Simulation summary

[r2SCAN] TiPt₂Zn (Pmmn) (remark: metallic, and in good metals electrons carry most of the heat): ratio of bulk to shear moduli (K/G) = 2.85, speed of longitudinal sound waves = 4.65 km/s, sound velocity vT (shear mode) = 2.27 km/s, average elastic wave velocity vm = 2.55 km/s, Debye temperature θD = 310 K, lower limit of lattice thermal conductivity = 0.85 W/(m·K)
[r2SCAN] ZrTiPd2Cu2In2 (P-4m2) (remark: metallic, and in good metals electrons carry most of the heat): ratio of bulk to shear moduli (K/G) = 3.52, speed of longitudinal sound waves = 4.70 km/s, sound velocity vT (shear mode) = 2.13 km/s, average elastic wave velocity vm = 2.41 km/s, Debye temperature θD = 282 K, lower limit of lattice thermal conductivity = 0.77 W/(m·K)
[r²SCAN+rVV10] FeZr6Cl15 (Im-3m): ratio of bulk to shear moduli (K/G) = 1.68, speed of longitudinal sound waves = 4.36 km/s, sound velocity vT (shear mode) = 2.51 km/s, average elastic wave velocity vm = 2.79 km/s, Debye temperature θD = 288 K, lower limit of lattice thermal conductivity = 0.63 W/(m·K)
[r2SCAN] Sc2WMoC3 (Cm) (remark: metallic, and in good metals electrons carry most of the heat): ratio of bulk to shear moduli (K/G) = 1.39, speed of longitudinal sound waves = 6.74 km/s, sound velocity vT (shear mode) = 4.08 km/s, average elastic wave velocity vm = 4.51 km/s, Debye temperature θD = 572 K, lower limit of lattice thermal conductivity = 1.5 W/(m·K)
[r2SCAN] ScAgInSn (Pmmm) (remark: metallic, and in good metals electrons carry most of the heat): ratio of bulk to shear moduli (K/G) = 2.08, speed of longitudinal sound waves = 4.09 km/s, sound velocity vT (shear mode) = 2.22 km/s, average elastic wave velocity vm = 2.47 km/s, Debye temperature θD = 266 K, lower limit of lattice thermal conductivity = 0.62 W/(m·K)
[r2SCAN] CaY₂Ge₂ (P4/mbm) (remark: metallic, and in good metals electrons carry most of the heat): ratio of bulk to shear moduli (K/G) = 1.35, speed of longitudinal sound waves = 5.24 km/s, sound velocity vT (shear mode) = 3.20 km/s, average elastic wave velocity vm = 3.54 km/s, Debye temperature θD = 362 K, lower limit of lattice thermal conductivity = 0.76 W/(m·K)
[r2SCAN] YbP₅ (P2₁/m) (remark: metallic, and in good metals electrons carry most of the heat): ratio of bulk to shear moduli (K/G) = 1.43, speed of longitudinal sound waves = 4.70 km/s, sound velocity vT (shear mode) = 2.83 km/s, average elastic wave velocity vm = 3.13 km/s, Debye temperature θD = 342 K, lower limit of lattice thermal conductivity = 0.78 W/(m·K)
[r²SCAN+rVV10] La₂AuGaTe₅ (Cmc2₁): ratio of bulk to shear moduli (K/G) = 2.01, speed of longitudinal sound waves = 3.22 km/s, sound velocity vT (shear mode) = 1.76 km/s, average elastic wave velocity vm = 1.97 km/s, Debye temperature θD = 186 K, lower limit of lattice thermal conductivity = 0.38 W/(m·K)